First-principles data

Within r²SCAN+rVV10, the reaction Zr-O + HBr → Zr-Br + H-O of one molecule with one Zr-O bond in ZrO2 (amorphous) (before any molecule comes, for a single 2.01 Å bond picked because its product lies low, with 7 O on the attacked Zr and 2 Zr on the leaving O at 146° to the bond) (remark: a learned potential made the glass) is found to have a QTAIM charge of the attacked Zr center of 2.68 e and a net Bader charge on the departing O of -1.28 e.